Computed values

Q: What does r²SCAN+rVV10 give for ZrO2:Al,Cl (antipolar Pbca, Al = 3.12% of cations, Cl = 1.56% of anions) (fully relaxed Zr31AlO63Cl supercell, one special quasi-random structure)?
A: The effective coordination number of Cl is 2.6 and the mean bond length of Cl is 2.463 Å.